When the N-transfer step from adsorbed CH3C(O)N to the Co(0001) surface, CH3C(O)N* → CH3CO* + N* is calculated with rev-vdW-DF2, the C-N distance in the transition state (breaking bond) is 1.90 Å, the magnitude of the transition state's imaginary frequency (rigid slab) is 373 cm-1, the net Bader charge on the adsorbate in the transition state is -1.06 e and the zero-point correction to the forward barrier is -0.06 eV. We ran rev-vdW-DF2 on the dissociation step *CH3N(C)CH2CN(CH)CH3 → *CH3N(C)CH2C + *CH3NCH on the (111) facet of Ni and found that its C-N distance in the transition state (breaking bond) is 1.89 Å, its magnitude of the transition state's imaginary frequency (rigid slab) is 351 cm-1, its net Bader charge on the adsorbate in the transition state is -0.82 e and its zero-point correction to the forward barrier is -0.05 eV. We ran rev-vdW-DF2 on the bond scission of adsorbed CH3NH2 that gives CH3* and NH2* on the Si-terminated (110) surface of Mo3Si and found that its C-N distance in the transition state (breaking bond) is 2.23 Å, its magnitude of the transition state's imaginary frequency (rigid slab) is 508 cm-1, its net Bader charge on the adsorbate in the transition state is -0.49 e and its zero-point correction to the forward barrier is -0.19 eV. We ran rev-vdW-DF2 on decomposition of adsorbed CH3NCH to adsorbed CH3N and adsorbed CH on Al/Ni-terminated NiAl(110) and found that its C-N distance in the transition state (breaking bond) is 1.88 Å, its magnitude of the transition state's imaginary frequency (rigid slab) is 455 cm-1, its net Bader charge on the adsorbate in the transition state is -1.82 e and its zero-point correction to the forward barrier is -0.07 eV.